DFT results

When neutral Ni on the Au site in La₂Ni₃AuAs₄ (P4̄m2) (40-atom cell) is calculated with OFR2, the density of states within about 0.4 eV of the Fermi level is 0.474 states/eV per atom.
When a neutral Mo-on-Ta antisite in Ta2MoRh9 (P4/mmm) (48-atom cell) is calculated with DFT-PBEsol, the density of states within about 0.4 eV of the Fermi level is 0.654 states/eV per atom.
We ran AM05 on Mn substituting for V in C15 TaV2 (Fd-3m) (1 in 16) and found that its density of states within about 0.4 eV of the Fermi level is 1.197 states/eV per atom.
When NbBC (P-6m2) is calculated with WC, the density of states within about 0.4 eV of the Fermi level is 0.361 states/eV per atom.